Computed values

Formula & Case & Functional & Remark & Initial-state oxygen 1s core-electron binding energy minus its mean value in the film without defects [eV] & O 1s binding energy shift without final-state effects, relative to the same atom in the absence of the defect [eV] \\
\hline
a-InGaZnO$_{4}$ (cooling rate 3 K/ps) & O atom (neighbours Ga at 1.88 Å (which has 4 O), Ga at 1.94 Å (4 O), Zn at 2.18 Å (4 O), In at 2.31 Å (5 O); 2.68 Å from the defect) at an O vacancy (charge +2; the missing O was bonded to 1 In, 2 Ga and 1 Zn; nearest metals In at 2.2 Å, Zn at 2.4 Å, Ga at 2.5 Å, Ga at 2.8 Å and In at 3.1 Å) & r²SCAN & not checked against measurements; a learned potential made the glass; without the cell's charged background, about 0.2 eV higher per unit of positive charge; with the core hole its sign may differ & 0.60 & 0.63 \\